[ωB97X-D3(BJ)] gas-phase protolysis Ni(CH2CHCH2)Cp + HBr → Ni(CH2CHCH2)Br + CpH: reacting Ni-C bond length in reactant 1 = 2.08 Å, Ni–C Mayer bond order in the first reactant (reacting bond) = 1.74, Hirshfeld charge of Ni in the first reactant = 0.10 e, H–Br bond length (reacting bond, second reactant) = 1.42 Å, Mayer bond order of the second reactant's reacting hydrogen–bromine bond = 0.99
[ωB97X-D3(BJ)] transition state of the gas-phase protolysis Ni(CH2CHCH2)Cp + PH3 → Ni(CH2CHCH2)(PH2) + CpH, singlet PES: Ni-C distance (breaking bond) = 2.12 Å, Mayer bond order (MBO) of the Ni–C bond being broken = 0.71, H-P distance (breaking bond) = 1.72 Å, Mayer bond order (MBO) of the H–P bond being broken = 0.45, length of the forming Ni–P bond = 2.16 Å, Mayer bond order (MBO) of the Ni–P bond being formed = 0.81